CaAl4 (I4/mmm), V_Ca / r2SCAN / ΔV_rel, 125-site supercell -2.7 Å^3